Calculated properties

When an As atom (bonded to 1 Ga at 2.48 Å, 1 In at 2.69 Å and 1 Al at 2.73 Å; 2.3 Å from the defect's centre; 0.8 Å into the In0.5Ga0.5As from the interface) at an As dangling bond (backed by one Al, one Ga and one In) with added OH (charge -1; spin moment 1 μB; 0.1 Å into the In0.5Ga0.5As from the interface) in a stack of As-terminated In0.5Ga0.5As(001)/Al2O3 heterostructure is calculated with HSE06 ΔSCF (remark: atoms' shifts narrowly missed their lab check; one small model of the interface; the alloy is an ordered stand-in; the mean of any spin-split line; the passivant doesn't stay bonded at the defect; the defect has rebonded away from its first site), the core-level As 3d binding-energy shift (relative to the mean line inside the In0.5Ga0.5As without the defect) is -0.36 eV. When a complex of a Te dopant on an As site and an In vacancy in CuAu-type InGaAs2 (In and Ga in alternate (001) planes (the real alloy is mostly random), charge -2, atom: As with 2 Ga at 2.45 to 2.46 Å and 1 In at 2.61 Å, 2.2 Å from the defect) is calculated with r2SCAN ΔSCF (remark: such values missed their lab check; one k-point can split like atoms by about 0.3 eV), the core-level As 3d binding-energy shift (relative to the perfect crystal) is -0.92 eV, the initial-state part of the As 3d shift (relative to the perfect crystal) is -0.88 eV and the final-state (screening) part of the As 3d shift (relative to the perfect crystal) is -0.04 eV. When a complex of an As dopant on a N site and a Li dopant on a Ga site in alpha-GaN (charge -2, atom: As with 1 Li at 2.26 Å and 3 Ga at 2.26 Å, part of the defect) is calculated with r2SCAN ΔSCF (remark: such values missed their lab check), the core-level As 3d binding-energy shift (relative to As on Ga's site at charge +2) is -6.47 eV, the initial-state part of the As 3d shift (relative to As on Ga's site at charge +2) is -6.53 eV and the final-state (screening) part of the As 3d shift (relative to As on Ga's site at charge +2) is 0.06 eV. When a complex of antisite As on the B sublattice and an interstitial H atom in zinc-blende BAs (charge +1, atom: As with 1 H at 1.53 Å, 3 B at 2.05 Å and 1 As at 2.57 Å, bonded to the defect's own As) is calculated with HSE06 ΔSCF on r2SCAN geometries (remark: such values missed their lab check; one k-point can split like atoms by about 0.3 eV), the core-level As 3d binding-energy shift (relative to the perfect crystal) is 0.21 eV. When a complex of an As dopant on a Ge site and a Sb dopant on a Ge site in rutile GeO2 (charge 0, atom: As with 6 O at 1.91 to 2.14 Å, part of the defect) is calculated with HSE06 ΔSCF on r2SCAN geometries (remark: such values missed their lab check), the core-level As 3d binding-energy shift (relative to As on Ge's site at charge +1) is -2.51 eV.